Simulation summary

an adatom of Ni on free-standing monolayer WSe2 (2H) under 2% biaxial compression by HSE06 (remark: a hybrid suits the metal reservoir poorly; not checked against measurements) → neutral defect formation energy referenced to fcc Ni 2.13 eV